| formula | space group | functional | formation energy [eV/atom] |
|---|---|---|---|
| F2SSn | P1, #1 | r2SCAN+rVV10 | -1.8 |